DFT results

Crystal; Case; Functional; Remark; Smallest-magnitude principal value of the ²⁹Si hyperfine tensor [MHz]; Intermediate-magnitude principal value of the ²⁹Si hyperfine tensor [MHz]; ²⁹Si HF tensor principal value Aii (largest in magnitude) [MHz]
silicon (Si); indium–selenium defect pair (In_Si–Se_Si), charge 0, spin 1/2, about C3v symmetry, nucleus: Si with 3 Si at 2.34 Å and 1 Se at 2.48 Å, with the most spin, mean of 3 alike; HSE06; "probably depends on the cell's size; the isotropic part lacks core polarization"; -18.3; -18.4; -57.0